Calculated properties

Formula	Case	Theory	Remark	Smallest site-to-site hopping barrier of N$_2$ (one hop, charge 0) [eV]
an interstitial N2 molecule in amorphous InGaZnO4 (cooled at 270 K/ps)	mean over sites beside voids	HISS	a learned potential made the glass; not checked against measurements; a lower hop is often missed; one hop doesn't show how mobile it is	2.00